First-principles data

Calculations on Al on Si's site next to N on O's site in α-quartz SiO2 in P3221 (in its lowest form at each charge) with DD-r2SCAN (remark: the supercell may bias an open shell's anisotropy; depends on the cell's size; not checked against measurements) yield a lowest of the three principal elastic dipole components, charge +1, Fermi level pinned to the VBM (positive = lattice dilation) of -22.5 eV, a middle of the three eigenvalues of the elastic dipole P, charge state q = +1, Fermi level pinned at the VBM, P > 0 for expansion of 6.5 eV and a most positive principal value of the elastic dipole tensor for charge state +1, Fermi level pinned at the VBM (positive for an expansive defect) of 10.6 eV.